DFT results

compound  system  theory  remark  work function of the uncoated surface [eV]
(100) face of bare copper  ordered monolayer of the phosphonic acid C4H11O3P (R-PO(OH)2 → RPO3H* + ½ H2, R = butyl), 5.26 molecules per square nanometre, with 2 in the computational cell  optB88-vdW on rev-vdW-DF2 geometries  not checked against measurements; noisy by about 0.05 eV  4.84